Calculated properties

When monolayer Ga$_2$Se$_3$ in the α-In$_2$Se$_3$ structure (uniform polarization reversal at fixed lattice, starting with the fourfold metal below and sixfold above, s is the path length over all atoms) is calculated with r2SCAN+rVV10 (remark: not checked against measurements), the energy relative to the start at s = 2.31 Å is 39.9 meV per 5-atom cell and the energy relative to the start at s = 2.58 Å is 35.3 meV per 5-atom cell.